First-principles data

Mg₉Sr₂Y in R3̄m by r2SCAN -> mean Bader basin volume (Sr) 23.6 Å³, mean Bader basin volume (Y) 25.9 Å³, mean Bader basin volume (Mg) 29.2 Å³
Sc5MgAg3 in P63/mcm by r2SCAN -> mean Bader basin volume (Sc) 13.7 Å³, mean Bader basin volume (Mg) 10.5 Å³, mean Bader basin volume (Ag) 36.7 Å³